Au8Pd4Y (space group No. 139) by r²SCAN -> n(Y 4d) per atom summed over filled states 1.8, EF-referenced center of mass of the occupied Y 4d partial DOS -3.48 eV, n(Pd 4d) per atom summed over filled states 9.4, EF-referenced center of mass of the occupied Pd 4d partial DOS -2.55 eV, n(Au 5d) per atom summed over filled states 9.7, EF-referenced center of mass of the occupied Au 5d partial DOS -4.16 eV
GaSn5 (space group No. 65) by r²SCAN -> n(Sn 5p) per atom summed over filled states 2.3, EF-referenced center of mass of the occupied Sn 5p partial DOS -3.38 eV
KRbS4Sb2 (space group No. 5) by r2SCAN+rVV10 -> n(Rb 4p) per atom summed over filled states 6.0, Rb 4p-band center vs. VBM (occupied states) -10.20 eV, n(K 3p) per atom summed over filled states 6.0, K 3p-band center vs. VBM (occupied states) -13.29 eV, n(Sb 5s) per atom summed over filled states 1.8, Sb 5s-band center vs. VBM (occupied states) -8.31 eV
Ca3IrO6 (space group No. 14) by r²SCAN -> n(Ir 5d) per atom summed over filled states 6.0, Ir 5d-band center vs. VBM (occupied states) -5.09 eV, n(O 2p) per atom summed over filled states 5.1, O 2p-band center vs. VBM (occupied states) -2.64 eV
La3ZnIn3 (space group C2/m) by r²SCAN -> n(In 5s) per atom summed over filled states 1.2, EF-referenced center of mass of the occupied In 5s partial DOS -5.37 eV, n(In 5p) per atom summed over filled states 2.4, EF-referenced center of mass of the occupied In 5p partial DOS -1.52 eV
AcB2BrO4 (space group No. 2) by r²SCAN -> n(O 2p) per atom summed over filled states 4.8, O 2p-band center vs. VBM (occupied states) -4.06 eV, n(Br 4p) per atom summed over filled states 5.3, Br 4p-band center vs. VBM (occupied states) -1.26 eV
F12Pd3Rb2Zn (space group No. 12) by r²SCAN -> n(Rb 4p) per atom summed over filled states 6.0, EF-referenced center of mass of the occupied Rb 4p partial DOS -10.00 eV, n(Zn 3d) per atom summed over filled states 9.9, EF-referenced center of mass of the occupied Zn 3d partial DOS -4.71 eV, n(Pd 4d) per atom summed over filled states 8.0, EF-referenced center of mass of the occupied Pd 4d partial DOS -3.01 eV
TaOI2 (space group C2/m) by r2SCAN+rVV10 -> n(Ta 5d) per atom summed over filled states 3.1, Ta 5d-band center vs. VBM (occupied states) -3.06 eV, n(O 2p) per atom summed over filled states 4.8, O 2p-band center vs. VBM (occupied states) -4.33 eV, n(I 5p) per atom summed over filled states 5.1, I 5p-band center vs. VBM (occupied states) -2.77 eV
AuRhZr (space group No. 194) by r²SCAN -> n(Zr 4d) per atom summed over filled states 2.9, EF-referenced center of mass of the occupied Zr 4d partial DOS -2.84 eV, n(Rh 4d) per atom summed over filled states 8.4, EF-referenced center of mass of the occupied Rh 4d partial DOS -2.55 eV, n(Au 5d) per atom summed over filled states 9.6, EF-referenced center of mass of the occupied Au 5d partial DOS -5.16 eV
Ba2Pd6SnGe (space group C2/m) by r²SCAN -> n(Ba 5p) per atom summed over filled states 6.0, EF-referenced center of mass of the occupied Ba 5p partial DOS -13.62 eV, n(Pd 4d) per atom summed over filled states 9.5, EF-referenced center of mass of the occupied Pd 4d partial DOS -2.86 eV, n(Sn 5s) per atom summed over filled states 1.4, EF-referenced center of mass of the occupied Sn 5s partial DOS -8.01 eV
C8H7BrClNO (space group No. 14) by r2SCAN+rVV10 -> n(N 2p) per atom summed over filled states 3.7, N 2p-band center vs. VBM (occupied states) -5.94 eV, n(Br 4p) per atom summed over filled states 5.0, Br 4p-band center vs. VBM (occupied states) -2.00 eV, n(Cl 3p) per atom summed over filled states 5.1, Cl 3p-band center vs. VBM (occupied states) -3.24 eV
K2O21V8 (space group No. 12) by r²SCAN -> n(K 3p) per atom summed over filled states 6.0, K 3p-band center vs. VBM (occupied states) -11.14 eV, n(V 3d) per atom summed over filled states 2.9, V 3d-band center vs. VBM (occupied states) -3.48 eV, n(O 2p) per atom summed over filled states 4.7, O 2p-band center vs. VBM (occupied states) -2.56 eV